Simulation summary

| crystal | case | theory | remark | result |
|---|---|---|---|---|
| bare W(110) surface | reaction [I]* + HfCl4 → Cl* + [I]HfCl3* at a full inhibitor layer of iodoethane (bound by EtI → C2H4* + I* + ½ H2; 2.7 per nm²), less one molecule per cell,, in-plane cell area 1.48 nm², pressure of the gas 10 Pa | transition-state theory on optB88-vdW//r²SCAN+rVV10 | not checked against measurements; the reference layer relaxed to a lower form; with estimated vibrations | Arrhenius activation energy referenced to the adsorbed state at 250 °C 0.29 eV; log10 k_fwd (k_fwd in s⁻¹, adsorbed reactant) at 250 °C 10.4; log10 of the rate constant of the reverse reaction in s⁻¹ at 250 °C 7.3; log10 of the site-normalised forward rate (s⁻¹) at 250 °C, reverse step neglected 4.1 |
| bare Ru(0001) | reaction Ru(C6H6)(chd) → C12H13Ru* + H* (by C-H scission; Ru(C6H6)(chd) = (benzene)(1,3-cyclohexadiene)ruthenium) at a full inhibitor layer of (dimethylamino)trimethylsilane (bound by SiMe3(NMe2) → SiC5H14N* + ½ H2; 1.9 per nm²), less one molecule per cell,, 1.57 nm² cell, gas at 10 Pa | transition-state theory on optB88-vdW//r²SCAN+rVV10 | not checked against measurements; a higher saddle may lie on the way; with estimated vibrations | Arrhenius activation energy referenced to the adsorbed state at 250 °C 0.09 eV; log10 k_fwd (k_fwd in s⁻¹, adsorbed reactant) at 250 °C 12.2; log10 of the rate constant of the reverse reaction in s⁻¹ at 250 °C 9.5; lg of the reactive collision probability at the surface at 250 °C 0.0 |
| non-crystalline Si3N4 with 4.3 surface NH2 and 4.3 surface NH per square nanometer | reaction N-H* + TaCl5 → N-TaCl4* + HCl, in-plane cell area 1.16 nm², pressure of the gas 10 Pa | transition-state theory on r²SCAN+rVV10 | this method missed its lab check on sticking probabilities; includes a surface proton's move; its edge-sharing tetrahedra may be unusually reactive; one patch of a glass that a learned potential made; the slab has a lower form | Arrhenius activation energy referenced to the adsorbed state at 250 °C 0.88 eV; log10 A (s⁻¹), reaction from the adsorbed state, 250 °C 12.8; log10 k_fwd (k_fwd in s⁻¹, adsorbed reactant) at 250 °C 4.3 |
| amorphous SiO2 with 4.1 OH per nm² | reaction O-H* + Hf(NMe2)4 → O-Hf(NMe2)3* + HNMe2 (Hf(NMe2)4 = tetrakis(dimethylamido)hafnium) at a full inhibitor layer of 1,3-diisopropylimidazol-2-ylidene (bound by IiPr + H* → C9H17N2*; 0.7 per nm²), 1.45 nm² cell, gas at 10 Pa | transition-state theory on r²SCAN+rVV10 | not checked against measurements; from a constrained structure, not a true saddle; one patch of a glass that a learned potential made; the slab has a lower form; with estimated vibrations | Arrhenius activation energy referenced to the adsorbed state at 250 °C 0.33 eV; log10 A (s⁻¹), reaction from the adsorbed state, 250 °C 13.1; log10 k_fwd (k_fwd in s⁻¹, adsorbed reactant) at 250 °C 9.9; log10 of the rate constant of the reverse reaction in s⁻¹ at 250 °C 2.7; lg of the reactive collision probability at the surface at 250 °C 0.0 |
| a-Al2O3 slab with 7.2 surface OH per nm² | reaction WF6 → WF5* + F* at a full inhibitor layer of bis(dimethylamino)dimethylsilane (bound by SiMe2(NMe2)2 + H* → SiC4H12N* + C2H7N; 1.8 per nm²), in-plane cell area 1.11 nm², pressure of the gas 10 Pa | transition-state theory on optB88-vdW//r²SCAN+rVV10 | not checked against measurements; from a constrained structure, not a true saddle; one patch of a glass that a learned potential made; other bonds change too; the slab has a lower form; the top may be a constrained point on the way into the layer; with estimated vibrations | Arrhenius activation energy referenced to the adsorbed state at 400 °C 0.31 eV; log10 k_fwd (k_fwd in s⁻¹, adsorbed reactant) at 400 °C 9.5; lg of the reactive collision probability at the surface at 400 °C -3.4 |
| amorphous HfO2 with 6.7 OH per nm² | reaction O-H* + Hf(NMe2)4 → O-Hf(NMe2)3* + HNMe2 (Hf(NMe2)4 = tetrakis(dimethylamido)hafnium) at a full inhibitor layer of trichloro(propyl)silane (bound by Si(nPr)Cl3 + H* → SiC3H7Cl2* + HCl; 2.5 per nm²), less one molecule per cell,, 1.19 nm² cell, gas at 10 Pa | transition-state theory on ωB97M-V//r²SCAN+rVV10 | not checked against measurements; a surface atom is drawn up, over an unknown barrier; from a constrained structure, not a true saddle; one patch of a glass that a learned potential made; the top may be a constrained point on the way into the layer; with estimated vibrations | Arrhenius activation energy referenced to the adsorbed state at 250 °C 1.25 eV; log10 k_fwd (k_fwd in s⁻¹, adsorbed reactant) at 250 °C -2.2; log10 of the rate constant of the reverse reaction in s⁻¹ at 250 °C 1.8; lg of the reactive collision probability at the surface at 250 °C -11.6 |
| bare TiN(100) | reaction [C5H7O2]* + Hf(NMe2)4 → NMe2* + [C5H7O2]Hf(NMe2)3* (Hf(NMe2)4 = tetrakis(dimethylamido)hafnium) at a full inhibitor layer of acetylacetone (enol) (bound by Hacac → C5H7O2* + ½ H2; 3.4 per nm²), 1.78 nm² cell, gas at 10 Pa | transition-state theory on rev-vdW-DF2//r²SCAN+rVV10 | not checked against measurements; from a constrained structure, not a true saddle; its electronic state is in doubt; with estimated vibrations | Arrhenius activation energy referenced to the adsorbed state at 250 °C 3.77 eV; log10 k_fwd (k_fwd in s⁻¹, adsorbed reactant) at 250 °C -28.5 |
| bare Cu(111) surface | reaction Hf(OtBu)4 → C16H35HfO4* + H* (by C-H scission; Hf(OtBu)4 = tetrakis(tert-butoxo)hafnium) at a full inhibitor layer of 3-hexyne (bound by hexyne → C6H9* + ½ H2; 2.7 per nm²), less one molecule per cell,, in-plane cell area 1.48 nm², pressure of the gas 10 Pa | transition-state theory on r²SCAN+rVV10 | not checked against measurements; the inhibitors move aside, over an unknown barrier; with estimated vibrations | Arrhenius activation energy referenced to the adsorbed state at 250 °C 1.55 eV; log10 A (s⁻¹), reaction from the adsorbed state, 250 °C 11.6; log10 k_fwd (k_fwd in s⁻¹, adsorbed reactant) at 250 °C -3.3; log10 of the rate constant of the reverse reaction in s⁻¹ at 250 °C 3.4; lg of the reactive collision probability at the surface at 250 °C -15.2 |